Within RPBE, Co at the Σ11 (113)[11̄0] symmetric tilt grain boundary in fcc Ir (1.17 solute atoms/nm²) (remark: the same calculation in r2SCAN missed its lab check) is found to have a strongest-binding-site segregation energy, relative to the most stable site in bulk Ir (negative if bound) of -0.11 eV.